Computed values

Within r²SCAN+U, monoclinic CaMnTi(PO4)3 in Cc, No. 9 is found to have an electron occupation of the 3d subshell per manganese atom of 4.8, a VBM-referenced center of mass of the occupied Mn 3d partial DOS of -3.89 eV, an electron occupation of the 3d subshell per titanium atom of 1.9, a VBM-referenced center of mass of the occupied Ti 3d partial DOS of -5.10 eV, an electron occupation of the 3p subshell per phosphorus atom of 1.0 and a VBM-referenced center of mass of the occupied P 3p partial DOS of -6.20 eV.
orthorhombic La3Co3Cu in Cmcm, No. 63 was studied in DFT-r2SCAN, where its electron occupation of the 3d subshell per copper atom equals 9.7 and its Cu 3d-band center vs. EF (occupied states) equals -3.19 eV.